DFT results

| Compound | Space group | Theory | Remark | Result |
|---|---|---|---|---|
| CaHfTa2O8 | P2 | optB88-vdW | doubtful | effective mass of electrons 1.62 m₀ |
| AlB5P6 | Cm | PBE | - | computed Eg^dir 1.444 eV |